Computed values

ScPSe2S2 (P-1) | r²SCAN+rVV10 | shear modulus G 14.3 GPa | E 34.8 GPa | Poisson ratio (ν) 0.22 | mass density 3.44 g/cm³ | K 17.8 GPa | universal anisotropy index A^U 3.7
intermetallic NiCu3 (R-3m) | r2SCAN | unscreened free-carrier plasma energy ħω_p 6.48 eV | plasmonic quality factor −ε_1/ε_2 at 633 nm 0.76 | solar absorptance of an opaque sample 29 % | luminous transmittance of a 10 nm thick film 28 % | spectral extent of optical hyperbolicity 0.00 eV | average interband dielectric loss factor ε″ over the 800–2500 nm band 32
silver copper sulfide AgCu5S4 (Pmmn) | r2SCAN | reflection dip wavelength λ_dip 600 nm | dip reflectance 12 %
intermetallic Y4Ag2In5 (P2/m) | r2SCAN | stiffness matrix element C11 119 GPa | stiffness matrix element C12 43.3 GPa | stiffness matrix element C13 49.2 GPa | stiffness matrix element C22 68.8 GPa | stiffness matrix element C23 55.9 GPa | stiffness matrix element C33 112 GPa